Simulation summary

The gold impurity atom on the (111) facet of Ni (Fm-3m) ((332) vicinal, no reconstruction, step B (close-packed, triangular microfacet), 11.3 Å terraces, Au_ad on the terrace (fcc hollow), 1 Au/7.3 Å of step) was studied in PBEsol, where its height above the unrelaxed terrace equals 2.00 Å and its shortest Au-Ni distance equals 2.49 Å. Within PBEsol, the aluminum impurity atom on the (111) facet of Cu (Fm-3m) (hcp-site aluminum adatoms on the 11.7 Å wide terraces of non-reconstructed vicinal (332), spaced 7.6 Å apart parallel to the close-packed B step with triangular microfacets) is found to have a height above the unrelaxed terrace of 1.81 Å and a shortest Al-Cu distance of 2.37 Å. The indium impurity atom on the (0001) facet of Ru (P6_3/mmc) ((01-19) vicinal surface, no reconstruction, A/B step alternation, avg. terrace width 10.5 Å, B step (close-packed edge, triangular microfacet), 1 In per 8.1 Å of step length, In terrace adatom (fcc site)) was studied in PBEsol, where its height above the unrelaxed terrace equals 2.22 Å and its shortest In-Ru distance equals 2.77 Å. Within PBEsol, the aluminum impurity atom on the (110) facet of Mo (Im-3m) (one terrace-adsorbed Al atom per 8.1 Å of ledge, on an unreconstructed vicinal (5 4 -1) face with ledges along [1-11] and terraces 11.5 Å across) is found to have a height above the unrelaxed terrace of 1.88 Å and a shortest Al-Mo distance of 2.55 Å.